DFT results

When the sixth transition state in the aqueous cleavage of the Si-O bond of SiF3-OSi(NH2)3 (a cluster model of silicon oxynitride) by HF2⁻ (3 further explicit waters, etchant at 1 mol/L, associative path; at this point: 4 H transfers) is calculated with ωB97M-V/SMD//B3LYP-D4, the Si-O Wiberg bond order (bond to the leaving group) is 0.51, the IAO charge on the central Si atom is 1.98 e and the IAO charge q(O) of the leaving atom is -0.99 e.

We ran ωB97M-V/SMD//B3LYP-D4 on the intermediate in the aqueous cleavage of the Si-O bond of Si(OH)2(O⁻)-OSiH3 (a cluster model of SiO2 in an alkali) by HF2⁻ (3 further explicit waters, etchant at 1 mol/L, associative path; at this point: adduct) (remark: continuum solvation is poor at so high a charge) and found that its Si-O Wiberg bond order (bond to the leaving group) is 0.51, its IAO charge on the central Si atom is 1.89 e, its IAO charge q(O) of the leaving atom is -1.03 e and its Wiberg bond index (WBI) for the new Si-F bond is 0.47.

When the first intermediate in the aqueous cleavage of the Si-O bond of Si(OH)2-O in the ring Si(OH)2O(Si(OH)2O)3 (a cluster model of SiO2) by water (3 further explicit waters, in pure water, associative path; at this point: adduct) is calculated with ωB97M-V/SMD//B3LYP-D4, the Si-O Wiberg bond order (bond to the leaving group) is 0.58, the IAO charge on the central Si atom is 1.89 e and the IAO charge q(O) of the leaving atom is -1.03 e.

When the third transition state in the aqueous cleavage of the Si-O bond of SiF3-OPO(OH)2 (a cluster model of phosphosilicate glass) by HF (3 further explicit waters, etchant at 1 mol/L, associative path; at this point: H transfer) is calculated with ωB97M-V/SMD//B3LYP-D4, the Si-O Wiberg bond order (bond to the leaving group) is 0.33, the IAO charge on the central Si atom is 2.01 e and the IAO charge q(O) of the leaving atom is -0.84 e.

When the third transition state in the aqueous cleavage of the Si-O bond of Si(OSiH3)2F-OSiH3 (a cluster model of SiO2) by water (3 further explicit waters, in pure water, associative path; at this point: H transfer) is calculated with ωB97M-V/SMD//B3LYP-D4, the Si-O Wiberg bond order (bond to the leaving group) is 0.46, the IAO charge on the central Si atom is 1.91 e and the IAO charge q(O) of the leaving atom is -0.92 e.

When the second transition state in the aqueous cleavage of the Si-O bond of Si(CH3)2-O in the ring Si(CH3)2O(SiH2O)2 (a cluster model of a low-k organosilicate) by F⁻ (3 further explicit waters, etchant at 1 mol/L, associative path; at this point: Si-O breaks) is calculated with ωB97M-V/SMD//B3LYP-D4, the Si-O Wiberg bond order (bond to the leaving group) is 0.28, the IAO charge on the central Si atom is 1.71 e and the IAO charge q(O) of the leaving atom is -1.02 e.

We ran ωB97M-V/SMD//B3LYP-D4 on the second transition state in the aqueous cleavage of the Si-O bond of Si(OH)2-O in the ring Si(OH)2O(SiH2O)4 (a cluster model of SiO2) by HF with H3O⁺ (3 further explicit waters, etchant at 1 mol/L, its parts already together, associative path; at this point: H transfer) and found that its Si-O Wiberg bond order (bond to the leaving group) is 0.50, its IAO charge on the central Si atom is 1.92 e and its IAO charge q(O) of the leaving atom is -0.97 e.

We ran ωB97M-V/SMD//B3LYP-D4 on Si(OSiH3)2(NH2)-OSiH3 in water (starting species, no attack yet on the dash-marked bond) and found that its Si-O Wiberg bond order (bond to the leaving group) is 0.70, its IAO charge on the central Si atom is 1.90 e, its IAO charge q(O) of the leaving atom is -1.02 e, its HOMO level is -10.132 eV and its lowest virtual orbital energy ε_L (possibly a diffuse state) is 0.751 eV.

When the second intermediate in the aqueous cleavage of the Si-O bond of Si(OSiH3)F2-OSiH3 (a cluster model of SiO2) by NH2OH (by its O) (3 further explicit waters, etchant at 1 mol/L, associative path; at this point: adduct) is calculated with ωB97M-V/SMD//B3LYP-D4, the Si-O Wiberg bond order (bond to the leaving group) is 0.55, the IAO charge on the central Si atom is 1.89 e and the IAO charge q(O) of the leaving atom is -1.01 e.

When the eighth intermediate in the aqueous cleavage of the Si-O bond of Si(NH2)2(OH)-OSiH3 (a cluster model of silicon oxynitride) by water (helped by H3PO4) (3 further explicit waters, etchant at 1 mol/L, associative path; at this point: adduct) is calculated with ωB97M-V/SMD//B3LYP-D4, the Si-O Wiberg bond order (bond to the leaving group) is 0.38, the IAO charge on the central Si atom is 1.80 e and the IAO charge q(O) of the leaving atom is -0.84 e.

We ran ωB97M-V/SMD//B3LYP-D4 on the intermediate in the aqueous cleavage of the Si-O bond of Si(CH3)2(OH)-OH (a cluster model of a low-k organosilicate) by F⁻ (3 further explicit waters, etchant at 1 mol/L, associative path; at this point: adduct) and found that its Si-O Wiberg bond order (bond to the leaving group) is 0.67, its IAO charge on the central Si atom is 1.71 e, its IAO charge q(O) of the leaving atom is -0.89 e and its Wiberg bond index (WBI) for the new Si-F bond is 0.42.

We ran ωB97M-V/SMD//B3LYP-D4 on the first intermediate in the aqueous cleavage of the Si-O bond of Si(OH)2F-OSi(OH)3 (a cluster model of SiO2) by HF with H3O⁺ (3 further explicit waters, etchant at 1 mol/L, its parts already together, associative path; at this point: adduct) and found that its Si-O Wiberg bond order (bond to the leaving group) is 0.64, its IAO charge on the central Si atom is 1.97 e and its IAO charge q(O) of the leaving atom is -1.02 e.

When SiF3-OSiF3 (SiO2 cluster model) + H2O at TS1 of aqueous Si-O bond cleavage (3 further explicit waters, in pure water, associative path; at this point: Si-O forms) is calculated with ωB97M-V/SMD//B3LYP-D4, the Si-O Wiberg bond order (bond to the leaving group) is 0.71, the IAO charge on the central Si atom is 2.13 e, the IAO charge q(O) of the leaving atom is -1.02 e and the Wiberg bond order (WBO) of the forming silicon–oxygen bond is 0.13.

When the third transition state in the aqueous cleavage of the Si-O bond of SiF3-OSi(OSiH3)3 (a cluster model of SiO2) by HF with H3O⁺ (3 further explicit waters, etchant at 1 mol/L, its parts already together, associative path; at this point: H transfer) is calculated with ωB97M-V/SMD//B3LYP-D4, the Si-O Wiberg bond order (bond to the leaving group) is 0.46, the IAO charge on the central Si atom is 2.00 e and the IAO charge q(O) of the leaving atom is -0.90 e.

When the second transition state in the aqueous cleavage of the Si-O bond of Si(OH)3-OHf(OH)3 (a cluster model of a silicate of Hf) by F⁻ (3 further explicit waters, etchant at 1 mol/L, associative path; at this point: Si-O breaks) is calculated with ωB97M-V/SMD//B3LYP-D4, the Si-O Wiberg bond order (bond to the leaving group) is 0.24, the IAO charge on the central Si atom is 1.92 e and the IAO charge q(O) of the leaving atom is -0.84 e.

We ran ωB97M-V/SMD//B3LYP-D4 on the third intermediate in the aqueous cleavage of the Si-O bond of Si(OH)F2-OSiH3 (a cluster model of SiO2) by HO2⁻ (keeping its O-O bond) (3 further explicit waters, etchant at 1 mol/L, associative path; at this point: adduct) and found that its Si-O Wiberg bond order (bond to the leaving group) is 0.32, its IAO charge on the central Si atom is 1.89 e and its IAO charge q(O) of the leaving atom is -0.84 e.